First-principles data

With r2SCAN, we obtain for the O atom (of those within 4 Å) whose 1s level changes most at an O vacancy (charge 0) in amorphous In-Ga oxide (In:Ga = 1:2) (remark: such values missed their lab check; a learned potential made the glass; some sites may ionize in a larger cell; some sites include a lasting rearrangement of the glass) an absolute value of C_Q(¹⁷O), averaged over the 3 sites with 2 In + 2 Ga coordination of 2.52 MHz and an absolute value of C_Q(¹⁷O), averaged over the 14 sites with 1 In + 2 Ga coordination of 5.01 MHz.